A Cl-for-S substitution (site 5 of 7) in Mg4S7SeZn4 (space group Pm, no. 6) (1 out of 14) was studied in PBEsol (remark: doubtful: the moment doesn't fit the electron count, so bands are partly filled on this k-mesh), where its total spin magnetic moment of the cell equals 0.778 Bohr magnetons and its largest local magnetic moment (spin contribution) equals 0.095 Bohr magnetons.